First-principles data

Compound, System, Theory, Remark, "log10 of the equilibrium site occupancy (fraction of sites) by the intact molecule at 400 °C, neglecting reactions"
amorphous SiO₂ with 4.1 OH/nm², "MoO2Cl2 adsorbed on a full inhibitor layer of (diethylamino)trimethylsilane (bound by SiMe3(NEt2) + H* → SiC3H9* + C4H11N; 2.8 per nm²), less one molecule per cell,, supercell area 1.45 nm², p_gas = 10 Pa", transition-state theory on r²SCAN+rVV10, not checked against measurements; one patch of a glass that a learned potential made; the slab has a lower form; with estimated vibrations, -9.1